A carbon interstitial defect adjacent to a nitrogen interstitial defect in diamond cubic Si [#227] (charge 0, spin 1/2, about Cs symmetry, nucleus: Si with 1 C at 1.79 Å and 3 Si at 2.33 to 2.39 Å, 1.79 Å from the atom with the most spin) was studied in HSE06 hybrid DFT, where its ∫(ρ↑ − ρ↓) dV over the atom's Voronoi cell equals 0.014 electrons, its site-projected net spin of s character (PAW sphere) equals -0.004 electrons, its spin-up minus spin-down p occupation in the atom's PAW sphere equals -0.010 electrons and its d contribution to the site's PAW-sphere spin magnetisation equals 0.012 electrons.
Within PBEsol on HSE06 geometries, a substitutional oxygen impurity at the carbon site in 3C-SiC [#216] (3C polytype, charge +1, spin 1/2, about Td symmetry, nucleus: Si with 3 C at 1.84 Å and 1 O at 2.02 Å, with the most spin, mean of 4 alike) (remark: the cell is far too small for this state) is found to have a ∫(ρ↑ − ρ↓) dV over the atom's Voronoi cell of 0.034 electrons.
Within PBEsol on HSE06 geometries, a carbon interstitial defect in m-HfO2 (charge +3, spin 1/2, about C1 symmetry, nucleus: Hf with 7 O at 2.03 to 2.23 Å and 1 C at 2.62 Å, 2.62 Å from the atom with the most spin) (remark: this charge is never the stable one) is found to have a ∫(ρ↑ − ρ↓) dV over the atom's Voronoi cell of 0.009 electrons.